Simulation summary

crystal  system  method  remark  stable charge state q for EF = EV (Si) [e]  most stable charge state for a Fermi level at the Si conduction-band edge [e]
Si dangling bond back-bonded to three O atoms near the Si(001)/SiO2 interface, model 4  d_int = 3.8 Å (in a-SiO2, from interface #1)  TASK  one site in one model; shallow levels aren't counted  1  0.00
HfO2/SiO2 stack on Si(110)  Si dangling bond (backed by three Si, a centre of the Pb family) near the interface, depth 0.9 Å in the Si, upper (110) face against SiO2, interface 1  TASK  one site in one model; shallow levels aren't counted  1  0.00